Simulation summary

product complex of the gas-phase abstraction Ni(tmeda)Cl2 + F → Ni(CH3N(CH2)CH2CH2N(CH3)CH3)Cl2 + HF, doublet; tmeda: tetramethylethylenediamine by PBE0-D3(BJ)//ωB97X-D3(BJ) (remark: not checked against measurements; spin-contaminated) → H(298 K) − ΣH(free reactants, 298 K) -267.5 kJ mol⁻¹
entrance-channel complex of the gas-phase ScBr₃ + GeH₄ → ScHBr₂ + GeH₃Br exchange reaction, singlet by r²SCAN-D4//ωB97X-D3(BJ) (remark: not checked against measurements) → H(298 K) − ΣH(free reactants, 298 K) -41.2 kJ mol⁻¹
reactant complex of the gas-phase protolysis MoO2(acac)2 + N2H4 → MoO2(NH2NH)(acac) + Hacac, singlet; Hacac: acetylacetone (enol), acac: acetylacetonate by ωB97M-V//ωB97X-D3(BJ) (remark: not checked against measurements) → H(298 K) − ΣH(free reactants, 298 K) -34.2 kJ mol⁻¹
intermediate in the gas-phase exchange of ligands between ReF₆ and AlH(CH₃)₂ to give ReHF₅ and Al(CH₃)₂F, doublet, with both the old and the new bonds by r²SCAN-D4//ωB97X-D3(BJ) (remark: not checked against measurements; strong spin-orbit coupling is left out) → H(298 K) − ΣH(free reactants, 298 K) -135.5 kJ mol⁻¹
pre-reaction complex of the gas-phase oxidative addition Ru(CH₂CHCH₂)₂ + Si₂H₆ → Ru(CH₂CHCH₂)₂(SiH₃)₂, singlet by r²SCAN-D4//ωB97X-D3(BJ) (remark: not checked against measurements) → H(298 K) − ΣH(free reactants, 298 K) -144.0 kJ mol⁻¹
product complex for the gas-phase ligand-exchange reaction AlF₃ + SiCl(CH₃)₃ → AlClF₂ + SiF(CH₃)₃, singlet by PW6B95-D3(BJ)//ωB97X-D3(BJ) (remark: not checked against measurements) → H(298 K) − ΣH(free reactants, 298 K) -122.5 kJ mol⁻¹
the reactant complex of the gas-phase protolysis TaBr5 + HN(CH3)2 → Ta(N(CH3)2)Br4 + HBr, singlet by r²SCAN-D4//ωB97X-D3(BJ) (remark: not checked against measurements) → H(298 K) − ΣH(free reactants, 298 K) -113.0 kJ mol⁻¹
pre-reaction complex of the gas-phase oxidative addition RhCl(PF₃) + H₂S → RhH(SH)Cl(PF₃), triplet by ωB97M-V//ωB97X-D3(BJ) (remark: not checked against measurements) → H(298 K) − ΣH(free reactants, 298 K) -66.3 kJ mol⁻¹
intermediate in the gas-phase exchange of ligands between HfF₄ and In(CH₃)₃ to give Hf(CH₃)F₃ and In(CH₃)₂F, singlet, with both the old and the new bonds by r²SCAN-D4//ωB97X-D3(BJ) (remark: not checked against measurements) → H(298 K) − ΣH(free reactants, 298 K) -51.0 kJ mol⁻¹
intermediate species in the gas-phase formation of Mo(SiBrF₂)Br₃ from MoBr₄ and SiF₂ via insertion, triplet, with both the old and the new bonds by PBE0-D3(BJ)//ωB97X-D3(BJ) (remark: not checked against measurements) → H(298 K) − ΣH(free reactants, 298 K) -80.1 kJ mol⁻¹
the reactant complex of the gas-phase protolysis W(NH2)2Br3 + NH3 → W(NH2)3Br2 + HBr, doublet by PW6B95-D3(BJ)//ωB97X-D3(BJ) (remark: not checked against measurements; strong spin-orbit coupling is left out) → H(298 K) − ΣH(free reactants, 298 K) -95.4 kJ mol⁻¹
entrance-channel complex of the protolysis RuCl₄(g) + (CH₃)₂NNH₂(g) → Ru(CH₃N(CH₃)NH)Cl₃(g) + HCl(g), singlet by r²SCAN-D4//ωB97X-D3(BJ) (remark: not checked against measurements; a ground state's spin is unsure) → H(298 K) − ΣH(free reactants, 298 K) -118.6 kJ mol⁻¹
reactant complex (RC) of the protolysis GaF₃(g) + HBr(g) → GaBrF₂(g) + HF(g), singlet by PBE0-D3(BJ)//ωB97X-D3(BJ) (remark: not checked against measurements) → H(298 K) − ΣH(free reactants, 298 K) -45.9 kJ mol⁻¹
product complex of the gas-phase ligand exchange Cu(iPr-amd) + SiH2Cl2 → CuH + SiHCl2N(C(CH3)(NCH(CH3)2))(CH(CH3)2), singlet; iPr-amd: N,N'-diisopropylacetamidinate by r²SCAN-D4//ωB97X-D3(BJ) (remark: not checked against measurements) → H(298 K) − ΣH(free reactants, 298 K) -148.7 kJ mol⁻¹
entrance-channel complex of the gas-phase BH(CH₃)₂ + AlH₃ → BH₂CH₃ + AlH₂(CH₃) exchange reaction, singlet by r²SCAN-D4//ωB97X-D3(BJ) (remark: not checked against measurements) → H(298 K) − ΣH(free reactants, 298 K) -129.3 kJ mol⁻¹
the product complex of the gas-phase protolysis Pt(CH3)3Cp + N2H4 → Pt(NH2NH)(CH3)3 + CpH, singlet by r²SCAN-D4//ωB97X-D3(BJ) (remark: not checked against measurements) → H(298 K) − ΣH(free reactants, 298 K) 47.7 kJ mol⁻¹
entrance-channel complex of the gas-phase Zn(C₂H₅)₂ + NH₂ → Zn(C₂H₄)(C₂H₅) + NH₃ abstraction, doublet by PW6B95-D3(BJ)//ωB97X-D3(BJ) (remark: not checked against measurements) → H(298 K) − ΣH(free reactants, 298 K) -96.0 kJ mol⁻¹
reactant complex of the gas-phase protolysis TaH2Cp2Cl + HCl → TaHCp2Cl2 + H2, singlet by PBE0-D3(BJ)//ωB97X-D3(BJ) (remark: not checked against measurements) → H(298 K) − ΣH(free reactants, 298 K) -35.0 kJ mol⁻¹
entrance-channel complex of the gas-phase WO(CH₃)F₃ + Al(CH₃)₃ → WO(CH₃)₂F₂ + Al(CH₃)₂F exchange reaction, singlet by r²SCAN-D4//ωB97X-D3(BJ) (remark: not checked against measurements) → H(298 K) − ΣH(free reactants, 298 K) -43.2 kJ mol⁻¹
product complex of the gas-phase I/acac exchange between Co(acac)2 and SiH₂I₂, giving Co(acac)I + SiH₂IOC(CH₃)(CHC(CH₃)(O)), quartet; acac: acetylacetonate by r²SCAN-D4//ωB97X-D3(BJ) (remark: not checked against measurements) → H(298 K) − ΣH(free reactants, 298 K) -83.3 kJ mol⁻¹
intermediate of the gas-phase ligand exchange Ti(CH3CH(CH3)O)4 + BH3 → TiH(CH3CH(CH3)O)3 + BH2OCH(CH3)2, singlet, with both the old and the new bonds by ωB97M-V//ωB97X-D3(BJ) (remark: not checked against measurements) → H(298 K) − ΣH(free reactants, 298 K) -119.5 kJ mol⁻¹
intermediate of the gas-phase ligand exchange Cu(hfac)(vtms) + BH3 → CuH(vtms) + BH2OC(CF3)(CHC(CF3)(O)), singlet, with both the old and the new bonds; hfac: hexafluoroacetylacetonate, vtms: vinyltrimethylsilane, SiC5H12 by r²SCAN-D4//ωB97X-D3(BJ) (remark: not checked against measurements) → H(298 K) − ΣH(free reactants, 298 K) -85.2 kJ mol⁻¹
intermediate of the gas-phase reaction HfCl4 + Si(OH)3(Si(OH)3) → Hf(Si(OH)3)Cl3 + SiCl(OH)3, singlet, whose only reacting bonds are the old Si-Si and the new Si-Cl, off the path; second reactant: a molecular model of an oxygen vacancy, which is an Si-Si bond; surface modeled: silica by PBE0-D3(BJ)//ωB97X-D3(BJ) (remark: not checked against measurements) → H(298 K) − ΣH(free reactants, 298 K) -96.8 kJ mol⁻¹
the product complex of the gas-phase ligand exchange Rh(Me-amd)(CO)2 + Si2H6 → RhH(CO)2 + CH3NC(CH3)N(CH3)SiH2SiH3, singlet; Me-amd: N,N'-dimethylacetamidinate by ωB97M-V//ωB97X-D3(BJ) (remark: not checked against measurements) → H(298 K) − ΣH(free reactants, 298 K) -47.9 kJ mol⁻¹
reactant complex (RC) of the protolysis Ga(OH)F₂(g) + H₂O(g) → Ga(OH)₂F(g) + HF(g), singlet by ωB97M-V//ωB97X-D3(BJ) (remark: not checked against measurements) → H(298 K) − ΣH(free reactants, 298 K) -91.1 kJ mol⁻¹
intermediate of the gas-phase oxidative addition Ir(C2H4)(acac) + CH4 → IrH(C2H4)(acac)(CH3), singlet, with both the old and the new bonds; acac: acetylacetonate by ωB97M-V//ωB97X-D3(BJ) (remark: not checked against measurements) → H(298 K) − ΣH(free reactants, 298 K) -73.9 kJ mol⁻¹
silylation intermediate (Pt(CH₃)₂(CO)₂ + Si₂H₆ → Pt(SiH₃)(CH₃)(CO)₂ + SiH₃CH₃, gas phase), singlet, whose only reacting bonds are the old Pt-C and the new Pt-Si by PW6B95-D3(BJ)//ωB97X-D3(BJ) (remark: not checked against measurements) → H(298 K) − ΣH(free reactants, 298 K) -10.1 kJ mol⁻¹
reactant-side complex (gas-phase silylation, MoF₅ + SiH₂Cl₂ → Mo(SiHCl₂)F₄ + HF), doublet by ωB97M-V//ωB97X-D3(BJ) (remark: not checked against measurements) → H(298 K) − ΣH(free reactants, 298 K) -32.1 kJ mol⁻¹
an intermediate of the gas-phase ligand exchange Ta(CH3O)5 + AlCl3 → Ta(CH3O)4Cl + Al(CH3O)Cl2, singlet, with both the old and the new bonds by ωB97M-V//ωB97X-D3(BJ) (remark: not checked against measurements) → H(298 K) − ΣH(free reactants, 298 K) -210.5 kJ mol⁻¹
reactant complex of the gas-phase silylation MoO2(acac)2 + SiH2Cl2 → MoO2(SiHCl2)(acac) + Hacac, singlet; Hacac: acetylacetone (enol), acac: acetylacetonate by ωB97M-V//ωB97X-D3(BJ) (remark: not checked against measurements) → H(298 K) − ΣH(free reactants, 298 K) -28.4 kJ mol⁻¹
product complex for the gas-phase ligand-exchange reaction SnHCl + AlH₃ → SnH₂ + AlH₂Cl, singlet by PW6B95-D3(BJ)//ωB97X-D3(BJ) (remark: not checked against measurements) → H(298 K) − ΣH(free reactants, 298 K) -175.7 kJ mol⁻¹
pre-reaction complex of the gas-phase oxidative addition MoBr₄ + H₂O → MoH(OH)Br₄, triplet by r²SCAN-D4//ωB97X-D3(BJ) (remark: not checked against measurements) → H(298 K) − ΣH(free reactants, 298 K) -53.7 kJ mol⁻¹